Computed values

Ba4CaTe5 (space group R-3m) by evGW@r²SCAN => calculated lowest direct band-gap energy E_dir 3.343 eV
carbon diselenide (space group Pa-3), external pressure of 0.5 GPa by rVV10 => calculated lowest direct band-gap energy E_dir 2.156 eV
Mg2Cd4Se2S3Te (space group Cm), sheared by +3.6% between the [100] and [010] axes by PBEsol => calculated lowest direct band-gap energy E_dir 0.785 eV
RbLi2SbCl6 (space group R-3) by HSE06 => calculated lowest direct band-gap energy E_dir 4.174 eV, harmonic average of the effective mass of holes over crystal directions 4.620 m_e
B5AlP5As (space group P3m1) by MGGAC => calculated lowest direct band-gap energy E_dir 1.891 eV
K2CuAgHf2O6 (space group Amm2) by HSE06 => calculated lowest direct band-gap energy E_dir 3.509 eV, 50th-percentile optical transition energy 9.126 eV
Al5P2As2Sb (space group C2) by HSE06 => calculated lowest direct band-gap energy E_dir 2.227 eV
GeSi7 (space group Cm), ε_biax = +1.6% in the (010) plane by PBEsol => calculated lowest direct band-gap energy E_dir 0.727 eV
C14H12N2O4 (space group P-1), ε_biax = +1.6% in the (001) plane by rVV10 => calculated lowest direct band-gap energy E_dir 2.742 eV
LiNbPtZn (space group F-43m) by HSE06 => calculated lowest direct band-gap energy E_dir 1.325 eV, Hill-averaged shear modulus G_H 81.76 GPa, E_Hill 210.2 GPa, C11 219.7 GPa, C12 135.1 GPa, C44 126.9 GPa
GeSiO4 (space group I4_1md), ε_biax = +1.5% in the (001) plane by GW (G0W0@PBE) => calculated lowest direct band-gap energy E_dir 5.489 eV
HfZrPtS6 (space group Cm) by HISS => calculated lowest direct band-gap energy E_dir 2.276 eV
HfTiS3Se (space group Pm), ε_biax = +1.5% in the (100) plane by HSE06+D3 => calculated lowest direct band-gap energy E_dir 1.115 eV, energy difference ΔE with respect to the unstrained lattice 4.404 meV/atom, mean biaxial stress (tension positive) 2.369 GPa
Zn4Hg2S5Se (space group P3m1) by HSEsol => calculated lowest direct band-gap energy E_dir 0.779 eV
HgAl4As4Se (space group R3m), in the HgGa4As4Se lattice by PBEsol => calculated lowest direct band-gap energy E_dir 1.011 eV
BaAl2Ga2O7 (space group P6_3/m), external pressure of 4.5 GPa by HSE06 => calculated lowest direct band-gap energy E_dir 6.027 eV, harmonic average of the effective mass of holes over crystal directions 2.122 m_e